First-principles data

We ran HSE06-D3(BJ)//r2SCAN+rVV10 on the etch step (*O)SiF3 + HF(g) → *OH + SiF4(g) (HF breaking the last Si-O back bond, with a neighbouring group of the surface as the proton's relay; once the site has reacted with 2 HF) on α-quartz SiO2(10-10) with 7.6 vicinal silanols per nm² (1.31 nm² cell) (remark: r2SCAN+rVV10 missed its lab check on barriers; a higher saddle may lie on the way; other bonds change too; the saddle covers only a later part of the step; the saddle covers only part of the step) and found that its reverse barrier from the adsorbed products is 0.48 eV.
When the etch step (*Ge)2(*GeI)GeI + I(g) → (*Ge)2GeI2 + *GeI• (I• breaking the Ge-Ge dimer bond) on (2×1)-reconstructed Ge(100) carrying one I on every dimer atom (1.28 nm^2 surface supercell) is calculated with r2SCAN+rVV10 (remark: this method missed its lab check on barriers; a barrierless path may exist; its electronic state is in doubt; semilocal DFT tends to lower or remove radicals' barriers; the product isn't quite the equation's), the ETS − E_intermediate for the reverse step is 0.53 eV.
We ran r2SCAN+rVV10 on the reaction GeH4(g) → GeH3* + H* (dissociative adsorption) at the two atoms of one dimer (bare As and bare As) on β phase of the clean GaAs(001)-c(4×4) surface (dimer located midway along its block, lateral cell area 1.28 nm²) (remark: this method missed its lab check on barriers; other bonds change too) and found that its barrier for the reverse reaction is 0.85 eV.
When a Si dangling bond (backed by two Si and one Ge, a centre of the Pb family) near the interface of SiO2 on fully strained Si0.75Ge0.25(001) (a∥ = a_Si) (0.9 Å into the Si0.75Ge0.25 from interface 1, total charge 0, reaction: Si-H + H2S → Si-SH + H2) is calculated with DFT (r2SCAN) (remark: one path at one site in one model; the products have a lower arrangement; not checked against measurements), the reverse energy barrier is 1.05 eV.
We ran DFT (r2SCAN) on an As dangling-bond defect (Ga2In back-bonded) in the near-interface region of the Al2O3/In0.5Ga0.5As(110) stack (1.1 Å into the In0.5Ga0.5As from interface 2, the lower (110) face of In0.5Ga0.5As against Al2O3, total charge -1, reaction: As-H + H in a bond of the channel → bare As + H2) (remark: one path at one site in one model; the products have a lower arrangement; not checked against measurements) and found that its reverse energy barrier is 1.40 eV.
We ran DFT (r2SCAN) on a Si dangling bond (backed by two Si and one Ge, a centre of the Pb family) near the interface of SiO2 on fully strained Si0.5Ge0.5(001) (a∥ = a_Si) (0.9 Å into the Si0.5Ge0.5 from interface 1, total charge 0, reaction: Si• + NH3 → Si-NH2 + H) (remark: one path at one site in one model; the bonds that change differ from those named; the released atom ends up bonded, not free; may include a change elsewhere in the stack; the products have a lower arrangement; not checked against measurements) and found that its reverse energy barrier is 0.58 eV.
We ran hybrid DFT (HSE06) on an ordinary bond between two As atoms in the near-interface region of Al2O3 on (001)-oriented, As-terminated GaAs (1.0 Å into the GaAs from interface 1, the upper As-terminated (001) face of GaAs against Al2O3, total charge 0, reaction: As-As + NH3 → As-NH2 + H-As) (remark: one path at one site in one model; the products have a lower arrangement; not checked against measurements) and found that its reverse energy barrier is 0.11 eV and its reaction energy is 2.04 eV.
When the reaction O-AlEt2* + H2O → O-AlEt(OH)* + C2H6 (co-reactant's ligand exchange; following O-H* + AlEt3 → O-AlEt2* + C2H6; the grafted Al is bonded to two O of the surface) on hydroxylated monoclinic ZrO2(-111), with 4.5 bridging OH per nm² (1.33 nm² cell) is calculated with r2SCAN+rVV10 (remark: this method missed its lab check on barriers; a higher saddle may lie on the way; a lower path may exist; other bonds change too; the barrier may be largely the molecule's release from another site), the reverse barrier from the adsorbed products is 2.61 eV.
We ran r2SCAN+rVV10 on oxygen vacancy near the interface of silicon (001) with Si4O5N2 (0.8 Å into the amorphous Si4O5N2 from interface 1, total charge 0, reaction: among the atoms of Si-Si + HF, a step that breaks F-H and forms Si-F and Si-H) (remark: one path at one site in one model; a more direct path may be much lower; an end point may not be fully relaxed; may include a change elsewhere in the stack; more than one step, with one saddle converged; the path dips below its end; the products have a lower arrangement; not checked against measurements) and found that its reverse energy barrier is 3.04 eV.
When a Si dangling bond (backed by two Si and one O) near the interface of SiO2 on Si(001) (model 3) (0.7 Å into the Si from interface 2, total charge 0, reaction: Si• + H2O → Si-OH + H) is calculated with DFT (r2SCAN) (remark: one path at one site in one model; the bonds that change differ from those named; the released atom ends up bonded, not free; only one step of a longer route, starting from an intermediate; not checked against measurements), the reverse energy barrier is 0.92 eV.
When the etch step (*Si)SiF3 + H2O(g) → *SiH + SiF3(OH)(g) (H2O breaking the last Si-Si back bond; once the site has reacted with 2 F2) on (110) surface of silicon with every outermost atom terminated by a single fluorine atom (supercell cross-section 1.25 nm²) is calculated with HSE06-D3(BJ)//r2SCAN+rVV10 with a ωB97M-V cluster correction (remark: r2SCAN+rVV10 missed its lab check on barriers; may include the relief of strain in an etched pit), the reverse barrier from the adsorbed products is 3.30 eV.
We ran rev-vdW-DF2//r2SCAN+rVV10 on the etch step Br2(g) → Br (on 1 Hf and 1 O) + Br (on 2 Hf), with the surface's Hf-O formed, and Hf-O parted (Br2 breaking its Br-Br bond) on HfO2(001) (monoclinic phase, bare surface) (1.06 nm^2 surface supercell) (remark: not checked against measurements; a higher saddle may lie on the way; the saddle covers only a later part of the step; the saddle covers only part of the step; the surface is metastable, as it has a lower form) and found that its reverse activation barrier, Ea,rev is 0.39 eV.